First-principles data

[r2SCAN] Sr3Ni2H9 (P-3m1) (remark: the crystal is unstable): energy to give off H2 = -0.02 eV per molecule